DFT results

orthorhombic CuBaF4 in Cmcm, orthorhombic by DFT-HSE06 → calculated energy gap 4.38 eV
Cu2TiO3 in Cm by DFT-HSE06 → calculated energy gap 2.40 eV
orthorhombic Bi3MgSr2Cs3 in Cmme, orthorhombic by r2SCAN+rVV10 → calculated energy gap 1.11 eV
orthorhombic FeK2O4 in Pnma, orthorhombic by DFT-r2SCAN → calculated energy gap 1.87 eV
triclinic (C2H3NCl2)(C3N3Cl3)(Cl2) in P1, triclinic by r2SCAN+D4 → calculated energy gap 3.42 eV
As2PoTe2 in P21/c by DFT-HSE06 → calculated energy gap 0.99 eV
monoclinic TmO3H3 in Cc, monoclinic by DFT-HSE06 (remark: 4f levels left out) → calculated energy gap 6.64 eV
orthorhombic WZnPb2O6 in Pnma, orthorhombic by r2SCANh → calculated energy gap 3.53 eV
NaLiLu2O4 in C2/c by DFT-HSE06 → calculated energy gap 5.72 eV
monoclinic CoNiLu2O6 in P21/c, monoclinic by r2SCAN+U → calculated energy gap 1.02 eV
VMnCo2 in Fm-3m by DFT-r2SCAN → calculated energy gap 0.00 eV
tetragonal FeBeF4 in I-4, tetragonal by r2SCAN+U → calculated energy gap 3.25 eV
BaCdSe2 in Pnma by r2SCAN+rVV10 → calculated energy gap 1.66 eV
monoclinic Na3SbF6 in C2/m, monoclinic by DFT-r2SCAN → calculated energy gap 4.81 eV
monoclinic FeMgOCl3 in P21/m, monoclinic by r2SCAN+U+rVV10 → calculated energy gap 2.55 eV
cubic MgClF in P213, cubic by DFT-HSE06 → calculated energy gap 7.15 eV
Th5Sn3B in P63/mcm by DFT-r2SCAN → calculated energy gap 0.00 eV
tetragonal Ga2ZnCdPt2 in P4/nmm, tetragonal by DFT-r2SCAN → calculated energy gap 0.00 eV
rhombohedral V2SrBa2O8 in R3m, rhombohedral by DFT-HSE06 → calculated energy gap 5.36 eV
corundum-type Ta2Mg4O9 by DFT-HSE06 → calculated energy gap 6.03 eV
rhombohedral WCsBr6 in R-3, rhombohedral by DFT-HSE06 → calculated energy gap 1.06 eV
monoclinic ThLaPSe3 in P21/m, monoclinic by r2SCAN+rVV10 → calculated energy gap 0.07 eV
triclinic GaMnSb2O6 in P1, triclinic by r2SCAN+rVV10 → calculated energy gap 0.70 eV
tetragonal InAuI4 in I-4, tetragonal by DFT-HSE06 → calculated energy gap 2.63 eV